* beta-NiC2O4: r²SCAN+U, quasi-harmonic to first order mean linear thermal expansion at 300 K by r2SCAN+U 17.8 10⁻⁶/K, mean Grüneisen parameter at 300 K by r2SCAN+U 1.14, thermal pressure coefficient at 300 K by r2SCAN+U 2.80 MPa/K
* double perovskite Tb2NiMnO6: r²SCAN+U, quasi-harmonic to first order mean linear thermal expansion at 300 K by r2SCAN+U 7.5 10⁻⁶/K, mean linear thermal expansion from 300 to 1000 K by r2SCAN+U 8.92 10⁻⁶/K, mean Grüneisen parameter at 300 K by r2SCAN+U 1.46, thermal pressure coefficient at 300 K by r2SCAN+U 4.28 MPa/K
* Ti2VO4 in C2/m: r²SCAN+U, quasi-harmonic to first order mean linear thermal expansion at 300 K by r2SCAN+U 5.9 10⁻⁶/K, mean linear thermal expansion from 300 to 1000 K by r2SCAN+U 7.3 10⁻⁶/K, mean Grüneisen parameter at 300 K by r2SCAN+U 0.86, thermal pressure coefficient at 300 K by r2SCAN+U 2.42 MPa/K